Simulation summary

Calculations on the (10-10) facet of Ca6NiSb2 (P-62m, no. 189) (21.4 Å film) with MS-PBEl (remark: doubtful: it includes the strain energy of another functional's geometry) yield a surface energy γ of 0.5 J m⁻².

Calculations on neutral antisite Fe on the I sublattice (Fe_I) in FeIK2O6 (Fm-3m, no. 225) (40-atom cell) with rMS-RPBEl (remark: not the ground state) yield a net spin magnetisation per cell of 25 μB and a largest on-site spin moment of 4.056 μB.